First-principles data

Q: What does TASK give for Al2SSe2 [I41md]?
A: The calculated widest DOS gap near the Fermi level E$_F$ is 4.114 eV and the calculated occupied-unoccupied gap is 4.114 eV.

Q: What does MEAM (force field) give for Al1 Fe2 [#139]?
A: The frequency of the lowest Γ-point optical mode (negative values denote imaginary frequencies) is 227.0 cm^-1.

Q: What does MS1 give for the (100) surface of Ga2Sn2Bi [P4/mbm] (12.8 Å film)?
A: The electron work function is 4.00 eV.

Task: estimate the GGA-PBEsol result for a Cd-for-Zn substitution in Sc4 Zn1 [#139] (1-in-5 replacement).
Answer: substitutional energy 0.23 eV

Task: estimate the GGA-PBEsol result for a Zn-for-Al substitution in Al4 Ga1 Rh1 Sc1 [#123] (1-in-16 replacement).
Answer: substitutional energy 0.30 eV

Task: estimate the GGA-PBEsol result for Fe6 Ge2 Si1 [#189].
Answer: DOS within ~0.2 eV of E$_F$ 0.656 states/eV per atom, spin polarisation in the vicinity of the Fermi level -56.85 %, shear modulus (VRH average) 66.23 GPa, aggregate Young's modulus Y (VRH) 178.5 GPa, C$_{11}$ 308.9 GPa and C$_{12}$ 159.4 GPa

Q: What does r²SCAN give for a Sc-for-La substitution in Cu1 La2 O4 [#64] (1-in-8 replacement) (remark: doubtful: the result may have an error that comes from the set-up or the analysis)?
A: The ⟨d$_{NN}$⟩ (dopant site, 8-fold coordination) is 2.382 Å.

Task: estimate the r²SCAN result for an As-for-Se substitution (site 4 of 4) in a sheet of Ge6 Se8 Sn1 (1-in-16 replacement).
Answer: IP 5.31 eV

Task: estimate the HSE06 result for Cr substituting for V in V2CdCl6 [C2/m] (1 in 6) (remark: not the ground state; doubtful: it includes the strain energy of another functional's geometry).
Answer: substitutional energy 1.39 eV

Q: What does sX-LDA give for a (100) slab of Cd2 Hg1 S2 Te1 [#119] (t$_{film}$ = 6.5 Å)?
A: The calculated E$_g$ is 1.32 eV.

Task: estimate the rVV10 result for a free-standing 2D crystal of Al1 B2 N3 [#193] (number of layers: 1).
Answer: electron affinity (EA) 1.85 eV

Q: What does r²SCAN give for a Ga-for-In substitution in rock-salt InN (1-in-16 replacement)?
A: The substitutional energy is 0.03 eV.